DFT results

ordered In0.5Al0.5P [P-4m2], ruthenium interstitial (Ru_i); DD-RSH-CAM (remark: a lower state may be missing; less sure for a partly filled d or f shell; a charge may not be stable; this method missed its lab check); ε(0/2-) − Ev 2.24 eV; Ec − ε(0/2-) 0.13 eV
indium gallium oxide (amorphous, 1 In per 2 Ga), O atom (bonded to 3 In; to 4 In without the defect; 3.59 Å from the defect) at an O vacancy (charge 0; the missing O was bonded to 1 In and 2 Ga; nearest metals In at 1.7 Å, Ga at 1.8 Å, Ga at 2.8 Å, Ga at 3.1 Å and In at 3.3 Å); HSE06 on r2SCAN geometries (remark: such values missed their lab check; a learned potential made the glass; includes a lasting rearrangement of the glass); C_Q (e²qQ/h) of ¹⁷O 4.78 MHz